When the (001) surface of Pt2Mo-type VNi2 [Immm] (11.3 Å film) is calculated with r2SCAN, the N(E) within ~0.2 eV of E_F is 1.159 states/eV per atom.